Computed values

- monoclinic gallia, gadolinium substituting for gallium, octahedral Ga site, neutral, 1e20 defects/cm³: r²SCAN + T-matrix and Boltzmann transport (remark: this method missed its lab check) mean phonon-defect scattering rate from the force-constant change alone (1.5 THz) 3.2 ns⁻¹, mean phonon-defect scattering rate from the force-constant change alone (2 THz) 24 ns⁻¹, mean phonon-defect scattering rate from the force-constant change alone (3 THz) 73 ns⁻¹, mean phonon-defect scattering rate from the force-constant change alone (4 THz) 72 ns⁻¹, mean phonon-defect scattering rate from the force-constant change alone (6 THz) 54 ns⁻¹
- rhombohedral ZnInGaO4 (indium gallium zinc oxide) (R3m), manganese substituting for zinc, ordered model, charge +1, 4 unpaired electrons, no free-carrier scattering, 1e20 defects/cm³: HSE06 (partly with r²SCAN force constants) + T-matrix and Boltzmann transport (remark: the same calculation in r2SCAN missed its lab check on dopants that give free carriers; the defect's scattering is probably a little low; leaves out scattering by the defect's spin or reorientation; the real, disordered material conducts heat much less well) mean phonon-defect scattering rate from the force-constant change alone (0.5 THz) 0.011 ns⁻¹, mean phonon-defect scattering rate from the force-constant change alone (1 THz) 0.18 ns⁻¹, mean phonon-defect scattering rate from the force-constant change alone (1.5 THz) 1.1 ns⁻¹, mean phonon-defect scattering rate from the force-constant change alone (2 THz) 3.2 ns⁻¹, mean phonon-defect scattering rate from the force-constant change alone (3 THz) 51 ns⁻¹, mean phonon-defect scattering rate from the force-constant change alone (4 THz) 35 ns⁻¹
- zinc-blende silicon carbide, tungsten substituting for silicon, neutral, 2 unpaired electrons, 1e20 defects/cm³: r²SCAN + T-matrix and Boltzmann transport (remark: this method missed its lab check; leaves out scattering by the defect's spin or reorientation) mean phonon-defect scattering rate from the force-constant change alone (2 THz) 0.088 ns⁻¹, mean phonon-defect scattering rate from the force-constant change alone (3 THz) 0.49 ns⁻¹, mean phonon-defect scattering rate from the force-constant change alone (4 THz) 1.9 ns⁻¹, mean phonon-defect scattering rate from the force-constant change alone (6 THz) 38 ns⁻¹, mean phonon-defect scattering rate from the force-constant change alone (8 THz) 140 ns⁻¹, mean phonon-defect scattering rate from the force-constant change alone (12 THz) 51 ns⁻¹
- bixbyite In2O3 (Ia-3), As on O's site, charge +3, As relaxed off the site, like an interstitial beside a vacancy, no free-carrier scattering, 1e20 defects/cm³: r²SCAN + T-matrix and Boltzmann transport (remark: this method missed its lab check on dopants that give free carriers; the defect's scattering is probably a little low) mean phonon-defect scattering rate from the force-constant change alone (0.5 THz) 0.31 ns⁻¹, mean phonon-defect scattering rate from the force-constant change alone (1 THz) 6.8 ns⁻¹, mean phonon-defect scattering rate from the force-constant change alone (1.5 THz) 84 ns⁻¹, mean phonon-defect scattering rate from the force-constant change alone (2 THz) 150 ns⁻¹, mean phonon-defect scattering rate from the force-constant change alone (3 THz) 170 ns⁻¹, mean phonon-defect scattering rate from the force-constant change alone (4 THz) 150 ns⁻¹